Calculated properties

A Ta_i center in wurtzite aluminium nitride (P6_3mc) was studied in r2SCAN with HSE06 band edges (remark: a lower state may be missing; a further charge may be stable), where its highest stable charge q equals 5 e and its lowest stable net charge equals -1 e.
Within HSE06, C on N's site in h-BN (P63/mmc) (remark: a charge may not be stable; not checked against measurements) is found to have a highest stable charge q of 1 e.
A Sr_Ti center in anatase titanium(IV) oxide was studied in HSE06 (remark: a further charge may be stable), where its highest stable charge q equals 0.00 e and its lowest stable net charge equals -2 e.
Within DD-RSH-CAM, a Ta_Ga center in α-gallium mononitride (remark: a further charge may be stable) is found to have a highest stable charge q of 2 e and a lowest stable net charge of 0.00 e.
A Cu_i center in cubic strontium titanium oxide was studied in HSE06 (remark: a further charge may be stable; a lower state may be missing; this method missed its lab check), where its highest stable charge q equals 3 e and its lowest stable net charge equals 0.00 e.
Within DD-RSH-CAM, As on Zn's site in ZnTe (F-43m) (remark: a further charge may be stable) is found to have a highest stable charge q of 1 e and a lowest stable net charge of -3 e.
An Ag_Al center in cubic aluminium arsenide was studied in r2SCAN with HSE06 band edges, where its highest stable charge q equals 0.00 e and its lowest stable net charge equals -2 e.
An In_Li center in ferroelectric lithium metatantalate (R3c) was studied in r2SCAN with HSE06 band edges (remark: a further charge may be stable), where its highest stable charge q equals 2 e and its lowest stable net charge equals 0.00 e.